DFT results

[r2SCAN+rVV10] bare Mo(110), F atom (bonded to 3 Mo of the surface; one of 3 alike) of reacted NF3 (split into N (on Mo) and 3 × F (on Mo)), coverage 0.89 per nm² (remark: other products may be lower): d_min(F_ads–Mo_surf) = 2.13 Å, longest adsorbate–surface F–Mo bond = 2.32 Å, Δz above the uppermost heavy atom of the adsorbate-free surface = 1.5 Å